trigonal ZnSiN2 (zinc silicon nitride) (space group P3m1), point defect Zn_i[0], 36-atom cell, from the pure elements / DFT-PBEsol (remark: doubtful: it includes the strain energy of another functional's geometry) / E_f: 4.9 eV
monoclinic ordered Ge0.5Si2Sn0.5C2 (space group Cm), point defect V_C[0] (site 2 of 4), 30-atom cell, from the pure elements / PBE+D3(BJ) (remark: doubtful: it includes the strain energy of another functional's geometry) / E_f: 3.1 eV
tetragonal Zr3GeO8 (space group I-42m), point defect V_Zr[0] (4-fold site), 24-atom cell, from the pure elements / DFT-r2SCAN / E_f: 17.1 eV
W3MoS5Se3 (space group P3m1), neutral Cu interstitial, 36-atom cell, from the pure elements / optB88-vdW (remark: doubtful: it includes the strain energy of another functional's geometry) / E_f: 1.6 eV
monoclinic ordered MgS0.5Se0.5 (space group Cm), point defect V_Mg[0] (site 6 of 6), 36-atom cell, from the pure elements / PET-OMat-S (machine-learned potential) / E_f: 5.0 eV
rhombohedral ordered Sc0.5Ga0.25Al0.25N (space group R3m), point defect V_N[0] (next to 6 Sc), 32-atom cell, from the pure elements / PET-OMAD-S (machine-learned potential) / E_f: 4.4 eV
monoclinic ordered Ge0.375Si0.625 (space group Cm), point defect V_Ge[0] (site 2 of 3), 32-atom cell, Ge-rich / SevenNet-0 (machine-learned potential) / E_f: 2.2 eV
HfS2, neutral S vacancy in a sheet, 36-atom cell, Hf-rich / DFT-PBEsol / E_f: -0.2 eV
AlInGa2S6 (space group R3), neutral In-on-Ga antisite (site 1 of 2), 30-atom cell, from the pure elements / MACE-MPA-0 (machine-learned potential) / E_f: 0.0 eV
rhombohedral Hf2Mo2C3 (space group R3m), point defect V_Hf[0] (3-fold site), 28-atom cell, from the pure elements / DFT-PBE (remark: doubtful: it includes the strain energy of another functional's geometry) / E_f: 3.9 eV
rhombohedral InGaO3 (space group R-3), point defect Ga_i[0], 40-atom cell, from the pure elements / PBE+D4 (remark: doubtful: it includes the strain energy of another functional's geometry) / E_f: 5.1 eV
orthorhombic AgNO2 (silver(I) nitrite) (space group Imm2), point defect V_Ag[0], 32-atom cell, from the pure elements / r2SCAN+rVV10 (remark: doubtful: it includes the strain energy of another functional's geometry) / E_f: 1.1 eV